Compound	Space group	Method	Remark	Bulk modulus [GPa]
Y3La5S8	R-3m, rhombohedral	PBEsol	-	94
ordered Hf0.75Ti0.25As	P3m1, trigonal	r2SCAN	-	131
Be2RaP2	I4/mmm, tetragonal	PBEsol	-	71
CuAgSc4	P4/mmm, tetragonal	PET-OMat-S (machine-learned potential)	-	66
Ga2InBP4	Amm2, orthorhombic	r2SCAN	-	88
Sn2Hg3RbCsS8	P1, triclinic	HSE06	doubtful: it relaxed to a cell whose proportions differ from the given one's by over 8%	6
Sr2PdAg	P21/m	PBEsol	-	38
Ni4PdCo	Cmmm, orthorhombic	SevenNet-0 (machine-learned potential)	-	234
YLa2B6	R-3m, rhombohedral	PET-OMat-S (machine-learned potential)	-	115
Bi3SbS2Te4	Pm, monoclinic	PET-OMAD-S+D3(BJ) (machine-learned potential)	-	44
Au2Cs3Br	P4/mmm, tetragonal	PET-OMat-S (machine-learned potential)	-	11
InCa3N3	Cmcm, orthorhombic	SevenNet-l3i5 (machine-learned potential)	-	63